* BaSrHfSnO6 (F-43m): DFT-HSE06 net magnetic moment μ 0.0 μB/atom
* Zn3NbN4 (P-43m): DFT-r2SCAN net magnetic moment μ 0.1 μB/atom
* Be2ThF8 (I-4m2): DFT-r2SCAN net magnetic moment μ 0.0 μB/atom
* Na2AsH (Cmcm): DFT-r2SCAN net magnetic moment μ 0.0 μB/atom
* Ta2Nb (Cmme): DFT-PBE net magnetic moment μ 0.0 μB/atom
* CuZnGe (F-43m): DFT-PBEsol net magnetic moment μ 0.0 μB/atom
* TaNSe (Pmmn): DFT-r2SCAN net magnetic moment μ 0.0 μB/atom
* AgBi2S3Cl (P21/m): r2SCAN+rVV10 net magnetic moment μ 0.0 μB/atom
* TiWOs (I4mm): DFT-r2SCAN net magnetic moment μ 0.0 μB/atom
* PbCl6 (P4/mmm): r2SCAN+rVV10 net magnetic moment μ 0.0 μB/atom
* Cu4PS (R-3m): DFT-r2SCAN net magnetic moment μ 0.0 μB/atom
* SrAg2 (Imma): r2SCAN+rVV10 net magnetic moment μ 0.0 μB/atom
* Mg2NiH4 (Fddd): DFT-r2SCAN net magnetic moment μ 0.0 μB/atom
* B1 YBi: DFT-r2SCAN net magnetic moment μ 0.0 μB/atom
* Tl3TaSe2 (P-6m2): r2SCAN+rVV10 net magnetic moment μ 0.0 μB/atom
* ZnBeGe2N4 (Pc): r2SCAN+rVV10 net magnetic moment μ 0.0 μB/atom
* Hg3S2F2 (I213): r2SCAN+rVV10 net magnetic moment μ 0.0 μB/atom
* Mg5CdTe2O12 (P31): DFT-r2SCAN net magnetic moment μ 0.0 μB/atom
* MnGeTe2 (I41/amd): r2SCAN+rVV10 net magnetic moment μ 0.0 μB/atom
* Ge2S3 (C2/c): r2SCAN+rVV10 net magnetic moment μ 0.0 μB/atom
* half-Heusler YNiSb: r2SCAN+rVV10 net magnetic moment μ 0.0 μB/atom
* SnS2 (Pmmn): HSE06+D3 net magnetic moment μ 0.0 μB/atom
* LaBeSi (P63/mmc): DFT-PBE net magnetic moment μ 0.0 μB/atom
* CsNaCo4As4 (P4/mmm): DFT-r2SCAN net magnetic moment μ 0.0 μB/atom